Q: What does MACE-MPA-0 (machine-learned potential) give for Al2Li2SeS3 (space group Pm)?
A: The isotropic shear modulus μ (Hill approximation) is 18.53 GPa, the VRH Young's modulus is 47.74 GPa, the highest Γ-point phonon frequency of the simulation cell is 549.7 cm⁻¹ and the alloy formation enthalpy from the R3m parent compounds LiAlS2 and LiAlSe2 is -10.96 meV per atom.

Task: estimate the r2SCAN+rVV10 result for In6SbAs2P3 (space group P31m).
Answer: isotropic shear modulus μ (Hill approximation) 29.08 GPa, VRH Young's modulus 75.38 GPa, highest Γ-point phonon frequency of the simulation cell 315.2 cm⁻¹, alloy formation enthalpy from the P3m1 parent compounds In2AsP and In2SbP -0.725 meV per atom, Poisson's ratio (Hill) 0.296 and Vickers hardness (empirical model) 4.391 GPa

Task: estimate the PET-MAD-S 1.6 (machine-learned potential) result for Ta2TiSi6 (space group C222).
Answer: isotropic shear modulus μ (Hill approximation) 133.6 GPa, VRH Young's modulus 311.3 GPa, Poisson's ratio (Hill) 0.165, polycrystalline P-wave velocity 6.633 km/s, aggregate shear-wave velocity V_S 4.202 km/s and Debye temperature from elastic wave velocities 569.6 K

Q: What does DFT (LDA) give for Ge5C3 (space group P-43m)?
A: The isotropic shear modulus μ (Hill approximation) is 114.2 GPa, the VRH Young's modulus is 271.9 GPa, the highest Γ-point phonon frequency of the simulation cell is 624.9 cm⁻¹, the mixing enthalpy (reference states: C and Ge, both in space group Fd-3m) is 607.5 meV per atom, the Poisson's ratio (Hill) is 0.191 and the Vickers hardness (empirical model) is 17.24 GPa.

Q: What does SevenNet-l3i5 (machine-learned potential) give for Hf2N2S (space group P63/mmc)?
A: The isotropic shear modulus μ (Hill approximation) is 62.53 GPa, the VRH Young's modulus is 166.6 GPa, the elastic modulus C11 is 266.9 GPa, the elastic modulus C12 is 158.7 GPa, the elastic modulus C13 is 101.8 GPa and the elastic modulus C33 is 245.5 GPa.

Q: What does PET-OMat-S (machine-learned potential) give for Al5Ag (space group P2/m)?
A: The isotropic shear modulus μ (Hill approximation) is 20.10 GPa and the VRH Young's modulus is 55.69 GPa.

Task: estimate the EAM (force field) result for CuAgCo (space group I4mm).
Answer: isotropic shear modulus μ (Hill approximation) 39.65 GPa, VRH Young's modulus 108.0 GPa, elastic modulus C11 193.0 GPa, elastic modulus C12 79.92 GPa, elastic modulus C13 119.8 GPa and elastic modulus C33 151.3 GPa

Q: What does MACE-MPA-0 (machine-learned potential) give for MoTiN (space group I41md)?
A: The isotropic shear modulus μ (Hill approximation) is 93.05 GPa, the VRH Young's modulus is 246.6 GPa, the elastic modulus C11 is 483.8 GPa, the elastic modulus C12 is 164.3 GPa, the elastic modulus C13 is 189.4 GPa and the elastic modulus C33 is 224.1 GPa.

Q: What does PET-OMAD-S (machine-learned potential) give for PbSnSi4Ge6 (space group C222)?
A: The isotropic shear modulus μ (Hill approximation) is 28.69 GPa, the VRH Young's modulus is 74.67 GPa, the highest Γ-point phonon frequency of the simulation cell is 372.0 cm⁻¹ and the alloy formation enthalpy from the I-4m2 parent compounds SnSi2Ge3 and PbSi2Ge3 is 0.754 meV per atom.

Q: What does PET-MAD-S 1.6 (machine-learned potential) give for Ga2In2As3Sb (space group R3m)?
A: The isotropic shear modulus μ (Hill approximation) is 28.95 GPa, the VRH Young's modulus is 73.89 GPa, the elastic modulus C11 is 98.28 GPa, the elastic modulus C12 is 35.38 GPa, the elastic modulus C13 is 29.39 GPa and the elastic modulus C33 is 111.0 GPa.

Task: estimate the PET-MAD-S 1.6 (machine-learned potential) result for TiNbSi4 (space group F222).
Answer: isotropic shear modulus μ (Hill approximation) 125.8 GPa, VRH Young's modulus 293.8 GPa, Poisson's ratio (Hill) 0.168, polycrystalline P-wave velocity 7.994 km/s, aggregate shear-wave velocity V_S 5.051 km/s and Debye temperature from elastic wave velocities 683.2 K

Q: What does PET-MAD-S 1.6 (machine-learned potential) give for W2TiCN2 (space group P-6m2)?
A: The isotropic shear modulus μ (Hill approximation) is 196.5 GPa, the VRH Young's modulus is 475.7 GPa, the elastic modulus C11 is 499.2 GPa, the elastic modulus C12 is 158.0 GPa, the elastic modulus C13 is 125.4 GPa and the elastic modulus C33 is 658.2 GPa.

Task: estimate the SevenNet-0 (machine-learned potential) result for Al8P7Sb (space group Cm).
Answer: isotropic shear modulus μ (Hill approximation) 32.69 GPa, VRH Young's modulus 86.56 GPa, highest Γ-point phonon frequency of the simulation cell 435.1 cm⁻¹, Poisson's ratio (Hill) 0.324, Vickers hardness (empirical model) 4.936 GPa and polycrystalline P-wave velocity 6.875 km/s

Task: estimate the PET-MAD-S 1.6 (machine-learned potential) result for Zn6Be4Se3STe6 (space group Pm).
Answer: isotropic shear modulus μ (Hill approximation) 27.23 GPa, VRH Young's modulus 70.13 GPa, highest Γ-point phonon frequency of the simulation cell 550.6 cm⁻¹, Poisson's ratio (Hill) 0.288, polycrystalline P-wave velocity 4.209 km/s and aggregate shear-wave velocity V_S 2.298 km/s

Q: What does PET-OMat-S (machine-learned potential) give for Y2In5ScN8 (space group Pm)?
A: The isotropic shear modulus μ (Hill approximation) is 89.31 GPa, the VRH Young's modulus is 225.6 GPa, the highest Γ-point phonon frequency of the simulation cell is 565.0 cm⁻¹, the alloy formation enthalpy from the P21/m parent compounds Sc3YN4 and In3YN4 is 15.11 meV per atom, the Poisson's ratio (Hill) is 0.263 and the polycrystalline P-wave velocity is 6.254 km/s.

Q: What does SevenNet-l3i5 (machine-learned potential) give for Sc8CuAg3Al4 (space group Pm-3m)?
A: The isotropic shear modulus μ (Hill approximation) is 20.61 GPa, the VRH Young's modulus is 56.78 GPa, the highest Γ-point phonon frequency of the simulation cell is 229.4 cm⁻¹ and the alloy formation enthalpy from the Fm-3m parent compounds Sc2CuAl and Sc2AgAl is -0.070 meV per atom.

Task: estimate the DFT-PBE result for MoWGeSi3 (space group Amm2).
Answer: isotropic shear modulus μ (Hill approximation) 172.1 GPa and VRH Young's modulus 401.2 GPa

Q: What does PET-MAD-S 1.6 (machine-learned potential) give for CaHfIrZn (space group F-43m)?
A: The isotropic shear modulus μ (Hill approximation) is 26.15 GPa, the VRH Young's modulus is 72.44 GPa, the elastic modulus C11 is 155.8 GPa, the elastic modulus C12 is 80.05 GPa, the elastic modulus C44 is 20.33 GPa and the Poisson's ratio (Hill) is 0.385.

Task: estimate the PET-OMAD-S+D3(BJ) (machine-learned potential) result for Ga4In4S3Se5 (space group Pm).
Answer: isotropic shear modulus μ (Hill approximation) 17.95 GPa, VRH Young's modulus 46.27 GPa and Poisson's ratio (Hill) 0.289

Q: What does PET-MAD-S 1.6+D3(BJ) (machine-learned potential) give for AlGa5N4P2 (space group Cm)?
A: The isotropic shear modulus μ (Hill approximation) is 78.68 GPa, the VRH Young's modulus is 199.5 GPa, the Poisson's ratio (Hill) is 0.268 and the Vickers hardness (empirical model) is 11.88 GPa.

Task: estimate the AM05 result for GaIn2Sb3 (space group P3m1).
Answer: isotropic shear modulus μ (Hill approximation) 23.64 GPa, VRH Young's modulus 59.97 GPa, elastic modulus C11 77.50 GPa, elastic modulus C12 27.05 GPa, elastic modulus C13 23.46 GPa and elastic modulus C33 85.38 GPa

Q: What does SevenNet-0 (machine-learned potential) give for Mn3NiTi2O8 (space group R-3m) (remark: not the ground state)?
A: The isotropic shear modulus μ (Hill approximation) is 46.66 GPa, the VRH Young's modulus is 126.9 GPa, the highest Γ-point phonon frequency of the simulation cell is 705.9 cm⁻¹, the alloy formation enthalpy from the Fd-3m parent compounds Ni2TiO4 and Mn2TiO4 is 2.713 meV per atom, the Poisson's ratio (Hill) is 0.360 and the polycrystalline P-wave velocity is 6.833 km/s.

Task: estimate the EAM (force field) result for L12 Au3Pt.
Answer: isotropic shear modulus μ (Hill approximation) 9.81 GPa, VRH Young's modulus 28.76 GPa, mixing enthalpy (reference states: Pt and Au, both in space group Fm-3m) 24.44 meV per atom, Poisson's ratio (Hill) 0.466, polycrystalline P-wave velocity 2.857 km/s and aggregate shear-wave velocity V_S 0.720 km/s

Task: estimate the PET-OMAD-S+D3(BJ) (machine-learned potential) result for Mg4AsBr5 (space group P-62m).
Answer: isotropic shear modulus μ (Hill approximation) 7.89 GPa, VRH Young's modulus 21.90 GPa, elastic modulus C11 40.53 GPa, elastic modulus C12 38.38 GPa, elastic modulus C13 12.83 GPa and elastic modulus C33 84.79 GPa